Simulation summary

formula; space group; case; theory; remark; result
B2Ti; P6/mmm; V_B–F complex, F with 3 Ti and 4 B neighbors, including B vacancy formation, chemical potentials from gaseous F2 for F and the pure element for B; PBEsol on rescaled r²SCAN geometries; not checked against measurements; "energy of solution ΔE_sol (ZPE not included) 3.75 eV; ZPE-corrected solution energy (ZPE from r2SCAN) 3.80 eV"
(CH3)3CNH2 adsorbed on Ru(0001) precovered with 1.3 dmbd per nm²; -; 1.59 nm² cell, dmbd: 2,3-dimethylbutadiene; r²SCAN+rVV10//rev-vdW-DF2; the same calculation in rev-vdW-DF2 missed its lab check on clean surfaces; adsorption energy E_ads (negative = bound) -1.39 eV
β-Si3N4(0001) with surface densities of 6.0 nm⁻² for NH2 and 6.0 nm⁻² for NH; -; "band of the twist of NH2 bonded to Ru and Si (mixed with the rock of CH3 bonded to C; 2 modes per cell) at the reacting site after the step Ru(dmbd)(CO)3 → Ru(dmbd)(CO)2* + CO (dmbd = 2,3-dimethylbutadiene), lateral cell size 1.5 nm²"; rev-vdW-DF2; "not checked against measurements; the product may have lower forms"; absolute IR intensity A per cell (E-field perpendicular to the surface) 15 km/mol
clean Rh(111); -; "C atom (bonded to O and Co, and to Rh of the surface; one of 4 alike) of intact adsorbed dicobalt hexacarbonyl tert-butylacetylene, 1.01 nm⁻² coverage"; r²SCAN on r²SCAN+rVV10 geometries; "partly dissociated, with a bond stretched by over 18%; at best metastable, as a reacted form is lower"; "Q_Bader of C (ground state) 0.84 e; Bader atomic charge q(C) in the core-hole final state, hole charge counted 0.17 e; screening electrons gained by the adsorbate with the core hole (Bader count, which overstates charge transfer) 1.03; full span of initial-state C 1s XPS shifts within the set of like atoms (highest − lowest) 0.19 eV"
A-type La2O3; -; nitrogen atom occupying an oxygen lattice site paired with a hydrogen interstitial defect, charge state +1, total spin 1/2, O site with CN = 6 (avg. O–La 2.73 Å), point group ≈ C1; r²SCAN on HSE06 geometries; this charge is never the stable one; "net unpaired spin on all hydrogen atoms combined 0.05 electrons; net unpaired spin on all lanthanum atoms combined 0.02 electrons; net unpaired spin on all nitrogen atoms combined 0.75 electrons; net unpaired spin on all oxygen atoms combined 0.17 electrons"
Ni3Si; Pm-3m; interstitial palladium (Pd_i) diffusion; PBEsol on r²SCAN geometries; not checked against measurements; "migration energy for three-dimensional diffusion 1.47 eV; highest saddle-point energy along the Pd diffusion path relative to bulk Pd 5.28 eV"
clean GaAs(110); -; "surface As atom (bonded to 3 Ga, and to Si of the adsorbate; 0.4 Å below the adsorbate-free surface's top heavy atom) beside reacted SiHCl3 (split into Cl2HSi (on As) and Cl (on Ga)), 0.74 nm⁻² coverage"; r²SCAN ΔSCF on r²SCAN+rVV10 geometries; "its lab check passed, but had no case like this; its calibration, in a metal, may not carry over; other products may be lower"; As 3d5/2 binding energy (referenced to the vacuum level of the adsorbate-free surface, calibrated to one measured line) 46.21 eV
adsorbed Sb monomer on Si(100)-(2×1) with one H at each end of every surface dimer; -; -; transition-state theory on PBEsol with r²SCAN+rVV10's prefactor; the same calculation in r2SCAN+rVV10 missed its lab check on barriers; "jump rate per path along the easiest diffusion direction at 25 °C 8.9e-14 s⁻¹; jump rate per path along the easiest diffusion direction at 100 °C 1.4e-08 s⁻¹; jump rate per path along the easiest diffusion direction at 250 °C 0.012 s⁻¹; jump rate per path along the easiest diffusion direction at 400 °C 24 s⁻¹"
Σ3 (111)[1-10] symmetric tilt CSL boundary in CsCl-type RhAl with Al substituted by Ge; -; 1 solute atom per 0.61 nm²; DFT (r2SCAN); "not checked against measurements; the fracture surfaces are metastable"; "Rice-Wang change in work of separation per solute atom, solute at its most stable site on either fracture surface (negative if embrittling) -1.09 eV; solute-induced change in work of separation, with the solute at its most stable site on either fracture surface -0.28 J/m²; segregation energy at the free surface for the solute in its preferred site on either fracture surface, zero at a substitutional site in bulk RhAl (negative = segregates) -1.94 eV"
t-HfO2; -; strontium atom occupying a hafnium lattice site, μi = μi(pure element) for every species; rev-vdW-DF2 with HSE06 band edges; not checked against measurements; "defect formation energy E^f for a mid-gap Fermi level 3.10 eV; favored charge state for the Fermi level at the gap center -2 e"
Al3InP4; P-43m; platinum atom occupying an indium lattice site, ordered alloy, under the most favorable growth conditions for the defect, Δμ_Pt = -1.34 eV and Δμ_In = -0.24 eV relative to the elemental phases; r²SCAN with HSE06 band edges; not checked against measurements; "ΔEf(q = +2) with the Fermi energy at the VBM 2.01 eV; ΔEf(q = +1) with the Fermi energy at the VBM 2.21 eV; ΔEf(q = 0) with the Fermi energy at the VBM 2.87 eV; ΔEf(q = -1) with the Fermi energy at the VBM 4.28 eV; ΔEf(q = -2) with the Fermi energy at the VBM 6.22 eV; defect formation energy E^f for a mid-gap Fermi level 2.87 eV"
a-In-Ga-O (cation ratio In:Ga = 2:1); -; "O atom (bonded to 2 In and 1 Ga; 3.08 Å from the defect) at interstitial H (charge -1; as a hydroxyl; nearest metals Ga at 2.4 Å, In at 2.6 Å, Ga at 2.8 Å, In at 3.0 Å and In at 3.1 Å)"; HSE06 on r²SCAN geometries; "such values missed their lab check; a learned potential made the glass; metals trap two of the electrons, and in HSE06 such forms are almost never as stable as charge +1"; electric quadrupole coupling constant C_Q of the O-17 nucleus 5.93 MHz
Cu; Fm-3m; free-standing 1.14 nm thick (110) film, 9 atomic layers, with 5.5 Cl atoms/nm² adsorbed in an ordered layer on the top face, 300 K, current along [1-10]; PBEsol on rescaled r²SCAN geometries; not checked against measurements; "Sharvin conductance per unit width 13.4 G₀/nm; ballistic conductance per unit cross-sectional area 0.916 ×10¹⁵ S/m²; ballistic conductance per unit area normalised by its bulk value 0.774; σ/σ_bulk (same constant τ) 0.592; ballistic conductance relative to the clean film along the same crystal direction 0.776"
a-In-Ga-O (cation ratio In:Ga = 1:1); -; "O atom (bonded to 1 In and 2 Ga; 3.70 Å from the defect) at an O vacancy (charge 0; the missing O was bonded to 3 In and 1 Ga; nearest metals In at 1.7 Å, Ga at 1.8 Å, In at 2.2 Å, In at 2.6 Å and Ga at 3.0 Å)"; DFT (r2SCAN); "such values missed their lab check; a learned potential made the glass"; "electric quadrupole coupling constant C_Q of the O-17 nucleus 3.60 MHz; asymmetry parameter of the nuclear quadrupole interaction 0.88"
HI adsorbed on Ni-terminated δ-Ni2Si(100) (axes b < a < c) precovered with 6.7 I per nm²; -; 1.05 nm² cell; rev-vdW-DF2; -; "shortest adsorbate-to-substrate I–Ni bond distance 2.56 Å; internal I-H bond length of the adsorbate 1.71 Å"
porous carbon-doped oxide (SiCOH) with a methyl-to-silicon ratio of 2:3 (Si27C18O45H54 supercell); -; reaction Si-CH3 + H2S → Si-SH + CH4 of one molecule with one Si-CH3 bond, at one 1.84 Å bond picked as typical, with the attacked Si bonded to O at 1.62, O at 1.62, O at 1.64 and C at 1.84 Å, and the leaving C to H at 1.09, H at 1.09, H at 1.09 and Si at 1.84 Å at angles of 111°, 111° and 111° to the bond; transition-state theory on r²SCAN+rVV10; "not checked against measurements; the glass is a bond-switching model; no tunnelling or back reaction"; decadic logarithm of the kinetic prefactor in s⁻¹ with the zero-point vibrational term at 900 °C 11.9
thermal ALD of CuAl2 on Al/Cu-terminated θ-CuAl2(101) from Cu(hfac)(vtms), then AlI3, then H2; -; doses: 10 Pa for 2 s then 100 Pa for 10 s then 100 Pa for 10 s, with 5 s purges, hfac: hexafluoroacetylacetonate, vtms: vinyltrimethylsilane, SiC5H12; a mean-field microkinetic model on rev-vdW-DF2 (worse than guessing on published processes); "this model missed its lab check; the precursor already loosens a ligand as it lands; the model has no sink for the precursor's carbon, so any that stays limits growth; saturation is unsure, as dense layers rebuild the surface; no growth of CuAl2, with solid C favoured; that may be false, as this functional puts deposition too far uphill"; "net Al growth per cycle at 300 °C 0.00 atoms/nm²; net Cu growth per cycle at 300 °C 0.0084 atoms/nm²"
Ga2O3 in the amorphous state; -; "Ga atom (bonded to 4 O; 3.02 Å from the defect) at an O vacancy (charge +2; the missing O was bonded to 3 Ga; nearest metals Ga at 2.2 Å, Ga at 2.5 Å, Ga at 2.5 Å, Ga at 3.0 Å and Ga at 3.6 Å)"; DFT (r2SCAN); "not checked against measurements; a learned potential made the glass; without the cell's charged background, about 0.2 eV higher per unit of positive charge; with the core hole its sign may differ"; "initial-state Ga 1s binding energy relative to the average for gallium in the defect-free film 0.06 eV; defect-induced initial-state shift in the Ga 1s binding energy of the same atom 0.04 eV"
non-crystalline In–Ga–Zn oxide with [In]:[Ga]:[Zn] = 1:3:6; -; "Zn atom (bonded to 4 O; to 5 O without the defect; 3.68 Å from the defect) at an O vacancy with one H 3.7 Å away (charge -1; as H on metal; the missing O was bonded to 1 Ga and 3 Zn; the metals nearest to the vacant site are Ga at 1.3 Å, Ga at 1.7 Å, Zn at 2.3 Å, Zn at 3.3 Å and Zn at 3.4 Å)"; DFT (r2SCAN); "such values missed their lab check; a learned potential made the glass; metals trap two of the electrons, and in HSE06 such forms are almost never as stable as charge +1"; "⁶⁷Zn C_Q 43.3 MHz; asymmetry parameter of the nuclear quadrupole interaction 0.37"
SiH2I2/IrSi(011) (b < a < c setting, Si-terminated) with 5.1 F/nm² preadsorbed; -; simulation cell of 1.57 nm² in the surface plane; rev-vdW-DF2; it may split as it lands; "net adsorbate charge (Bader partitioning of the electron density) 0.48 e; ΔΦ (after minus before adsorption) -1.02 eV; maximum harmonic vibrational wavenumber of the adsorbate 2240 cm^-1"
Al(dmap)I2* → AlI2* + dmap* on Ni2Al3(10-11) terminated by Al; -; dmap: 1-dimethylamino-2-propoxide; r²SCAN+rVV10//rev-vdW-DF2; this method puts whole depositions too far uphill; ΔE_rxn (species adsorbed separately) -0.22 eV
V_Si near the interface of Al2O3 on the 4H polytype of SiC, (0001) face; -; depth 5.9 Å in 4H-SiC from interface 1, Si-face (0001) 4H-SiC/Al2O3, 4-fold C-coordinated site; hybrid DFT (HSE06); one site in one model; "total spin magnetization in charge state -4 0.00 Bohr magnetons; minimum carbon–carbon separation across the vacancy in the -4 charge state 3.39 Å"
Sn solute at the Ru(0001)∥BLG coincidence-lattice interface; -; solute coverage of one atom per 0.82 nm², surface unit cells matched 13:16, relative rotation 13.9°, -1% and -1% strain on graphene; r²SCAN+rVV10; "the same calculation in r2SCAN missed its lab check; an idealized interface, with no sites tried inside the graphene"; "Rice–Wang ΔW_sep per solute atom (solute on the graphene fracture surface, < 0 if embrittling) 3.83 eV; ΔW_sep (per unit area, solute on graphene fracture surface) 0.75 J/m²"
Si2Zr; Cmcm; osmium diffusion by exchange with a vacancy, on Zr's site, paired with a Zr vacancy, axes c < a < b; DFT (r2SCAN); "not checked against measurements; an upper bound; activation energies built on it missed their lab check"; "in-plane migration barrier, (010) plane 3.63 eV; highest saddle-point energy for solute jumps, relative to the most stable solute–vacancy pair 2.29 eV"
ZnSe (F-43m) with 6.25% of the Zn atoms replaced by Na (1.4×10²¹ cm⁻³); -; neutral dopants in a periodic supercell, undoped r2SCAN lattice parameters, without SOC; DFT (r2SCAN); not checked against measurements; number of free holes per dopant atom 1
reaction of BHCl2 with H2 to form BH2Cl and HCl in the gas phase; -; -; PW6B95-D3(BJ)//ωB97X-D3(BJ); the same calculation in ωB97M-V missed its lab check on activation energies; enthalpy of the singlet transition state relative to the separated reactants at 298 K 137.9 kJ mol⁻¹
SiN:H (Si-rich, amorphous, H content 13 at.%, model Si52N56H16); -; reaction Si-H + NH3 → Si-NH2 + H2 of one molecule with one Si-H bond, local environment of one 1.48 Å bond selected for an energetically low transition state: target Si linked to 1 H and 3 N, outgoing H to 1 Si; PBE0-D3(BJ) on r²SCAN+rVV10 geometries; "barely checked against measurements; the glass is a bond-switching model; other bonds change too; probably about 0.2 eV too low, to judge by coupled cluster on molecules; a higher saddle may lie on the way"; saddle-point energy (isolated molecule + pristine glass taken as zero) 0.77 eV
H2O* → OH* + H* on ethylbenzene-precovered Mo(110) (1.7 molecules/nm²); -; 1.75 nm² cell, PhEt: ethylbenzene; rev-vdW-DF2; "not checked against measurements; the search may have missed a lower arrangement of the layer"; ΔE_rxn (species adsorbed separately) -1.38 eV
CdS; F-43m; in tension along [110], other stresses relaxed; DFT (r2SCAN); -; "dilatation at 15% applied strain in tension -0.4 %; dilatation at 17.5% applied strain in tension -1.9 %; dilatation at 20% applied strain in tension -3.9 %; dilatation at 22.5% applied strain in tension -7.2 %"
baddeleyite (O2Zr); -; chlorine atom occupying an oxygen lattice site paired with a hafnium atom occupying a zirconium lattice site, q = +1, 3-fold coordinated O site, host O–Zr bond lengths 2.05–2.16 Å; DFT (r2SCAN); such values missed their lab check; "initial-state O 1s core-level binding energy shift relative to the pristine crystal for an atom 5.0 Å from the defect center 0.32 eV; initial-state O 1s core-level binding energy shift relative to the pristine crystal for an atom 5.4 Å from the defect center 0.39 eV"
elementary step Si2H6* → SiH3SiH2* + H* on the Si termination of TaSi2(10-12) at 6.5 nm⁻² I precoverage; -; simulation cell of 1.53 nm² in the surface plane; harmonic transition-state theory on r²SCAN+rVV10//rev-vdW-DF2; "the same calculation in rev-vdW-DF2 missed its lab check on clean surfaces' barriers; the surface itself rearranges; an adsorbed state may be short-lived; the layer rearranges into a higher form than its reference, and a lower one may exist; the search may have missed a lower arrangement of the layer"; "log10 of the forward rate coefficient in s⁻¹ at 200 °C -2.8; log10 of the forward rate coefficient in s⁻¹ at 300 °C -0.5; log10 of the forward rate coefficient in s⁻¹ at 400 °C 1.1; log10(k_rev/s⁻¹) at 300 °C, per site at unit coverages 9.5"
non-crystalline In–Ga–Zn oxide with [In]:[Ga]:[Zn] = 2:1:2; -; "O atom (bonded to 1 In, 1 Ga and 1 Zn; 2.99 Å from the defect) at an O vacancy holding one H (charge -1; as H on metal; the missing O was bonded to 1 Ga and 3 Zn; nearest metals Zn at 1.7 Å, Ga at 2.1 Å, Zn at 2.5 Å, Zn at 2.8 Å and In at 2.8 Å)"; DFT (r2SCAN); "such values missed their lab check; a learned potential made the glass; it may ionize in a larger cell; metals trap two of the electrons, and in HSE06 such forms are almost never as stable as charge +1"; "electric quadrupole coupling constant C_Q of the O-17 nucleus 5.58 MHz; asymmetry parameter of the nuclear quadrupole interaction 0.28"